Simulation summary

DFT (LDA) run on TaW5 (space group P2/m), (100) surface, 10.9 Å film finished: surface energy σ = 4.12 J m⁻²
PET-OMAD-S (machine-learned potential) run on AlB₂P₂As (space group P3m1) (remark: without LO-TO splitting) finished: highest Γ-point phonon frequency = 726 cm^-1